DFT results

Ti₂TaNbN₄(100) slab (I4/mmm), 6.5 Å film; HSE06; calculated band gap: 0.0 eV
Fe₂CoNi₃(11-20) slab (P-3m1), 7.4 Å film; PBEsol; mean distance to the nearest neighbour: 2.378 Å; distance between the film's outermost nuclei: 6.124 Å; shortest distance between two atoms: 2.311 Å
Y₅S₆ (C2/m), neutral vacant Y site (site 2 of 3), 33-atom cell, S-rich; r²SCAN+SOC (remark: doubtful: it includes the strain energy of another functional's geometry); formation energy: -3.0 eV
TiVO₄(110) slab (Pmma), 4.0 Å film; WC; magnetic moment: 0.1 μB per atom
Zr2ZnN (Cmcm); r²SCAN+SOC; density of states within about 0.2 eV of the Fermi level: 0.449 states/eV per atom
Pd₂Al (Pnma), Au atom occupying an Al lattice site, 1 in 8; SevenNet-0 (machine-learned potential); substitution energy: 2.1 eV
MnAs₂F₁₂ (P-1), nanosheet, 2 layers; r2SCAN; largest spin moment on one atom: 4.446 μB
Ir₂Ni(001) slab (Immm), 11.7 Å film; r2SCAN; surface energy: 3.6 J/m²